Computed values

Formula; Space group; System; Method; Remark; Result
BiFNiPb; P4/nmm; -0.75% [001] uniaxial strain; DFT (PBEsol); -; "R(589 nm) 48.88 %; index of refraction n for 589 nm light 2.851; 589 nm extinction coefficient 2.735; index of refraction n for 193 nm light 1.018; 193 nm extinction coefficient 1.946"
O6Ta2Zn; P4_2/mnm; -; TPSS; -; "strong optical absorption onset E_onset at 10 μm⁻¹ 3.602 eV; R(589 nm) 18.47 %; index of refraction n for 589 nm light 2.508; 589 nm extinction coefficient 0.000; index of refraction n for 193 nm light 1.557; 193 nm extinction coefficient 1.356"
Mo5Ge3; I4/mcm; +1.5% shear strain between [100] and [001]; DFT (r2SCAN); -; "average nearest-neighbour interatomic distance 2.556 angstrom; minimum distance from Ge to its nearest neighbors 2.479 angstrom; longest Ge bond length in the first coordination shell 2.832 angstrom"
BiS3Sc; R3c; biaxially strained by +2% in the (0001) plane; SCAN+rVV10; doubtful; effective mass of electrons 0.66 m_0
Ca2Ge3MgPt4; P-4m2; biaxially strained by -1% in the (110) plane; TM; -; DOS within ~0.2 eV of EF 0.540 states/eV per atom
Al5Co4Mo; P4/mmm; biaxially strained by +1.2% in the (001) plane; r2SCAN+SOC; -; "DOS within ~0.2 eV of EF 0.577 states/eV per atom; energy difference ΔE with respect to the unstrained lattice 3.303 meV per atom; mean biaxial stress (tension positive) 3.736 GPa"
Al4Br6CO; R3m; in the CAl4Cl6O lattice; HSEsol; -; calculated lowest direct bandgap 2.982 eV
Fe3MnNiPt; Pmm2; 5 GPa; DFT (PBEsol); doubtful; magnetic moment 0.93 μB/atom